Calculated properties

RPBE predicts that the monoclinic Co2GaGe (100) surface [P21, no. 4] has a CO adsorption energy (RPBE) of -1.82 eV. RPBE gives the rhombohedral AgBi2Te4 (0001) surface [R-3m, no. 166] a CO adsorption energy (RPBE) of -0.01 eV, a COOH adsorption energy (RPBE) of 0.40 eV and a DFT-RPBE adsorption energy of CO relative to that of COOH of -0.41 eV. RPBE predicts that the monoclinic Bi15Mg8PbTe32 (001) surface [Cm, no. 8] has a CO adsorption energy (RPBE) of -0.01 eV, a COOH adsorption energy (RPBE) of 0.34 eV and a DFT-RPBE adsorption energy of CO relative to that of COOH of -0.35 eV. RPBE gives the (0001) surface of CuTe [P-3m1] a CO adsorption energy (RPBE) of -0.02 eV, a COOH adsorption energy (RPBE) of 0.25 eV and a DFT-RPBE adsorption energy of CO relative to that of COOH of -0.27 eV. RPBE gives the (010) surface of BeS [Cc] a CO adsorption energy (RPBE) of -0.51 eV. RPBE gives the trigonal RhS14Ti3V4 (0001) surface [P3, no. 143] a CO adsorption energy (RPBE) of -1.22 eV. RPBE gives the rhombohedral AsSn2Te (0001) surface [R-3m, no. 166] a CO adsorption energy (RPBE) of -0.01 eV, a COOH adsorption energy (RPBE) of 0.23 eV and a DFT-RPBE adsorption energy of CO relative to that of COOH of -0.24 eV. RPBE predicts that the tetragonal Pt5SbSi (001) surface [P4/mmm, no. 123] has a CO adsorption energy (RPBE) of -1.73 eV. RPBE predicts that the (0001) surface of TiNb2S6 [P63/mcm] has a CO adsorption energy (RPBE) of -0.01 eV, a COOH adsorption energy (RPBE) of 0.15 eV and a DFT-RPBE adsorption energy of CO relative to that of COOH of -0.16 eV. RPBE gives tetragonal GePt2 [I4/mmm, no. 139] (remark: −1.33 eV on another face) a CO adsorption energy (RPBE) of -0.82 eV. RPBE predicts that the Chevrel-phase LaMo6S8 (11-20) surface has a CO adsorption energy (RPBE) of -1.00 eV. RPBE predicts that the (112) surface of HfIr5Ga2 [P4/mmm] has a CO adsorption energy (RPBE) of -2.19 eV. RPBE predicts that the orthorhombic KNiO (010) surface [Fmmm, no. 69] (remark: relaxed again into space group I4/mmm, with a volume 12% larger than its try's) has a CO adsorption energy (RPBE) of -0.87 eV. RPBE predicts that the (001) surface of Zr2OsPd2Cd2 [I4/mmm] (slab: large) has a CO adsorption energy (RPBE) of -0.01 eV. RPBE predicts that the orthorhombic Al3IrTc (010) surface [Cmcm, no. 63] has a CO adsorption energy (RPBE) of -0.76 eV. RPBE gives the tetragonal BiIn (001) surface [P4/nmm, no. 129] a CO adsorption energy (RPBE) of -0.01 eV, a COOH adsorption energy (RPBE) of 0.66 eV and a DFT-RPBE adsorption energy of CO relative to that of COOH of -0.67 eV.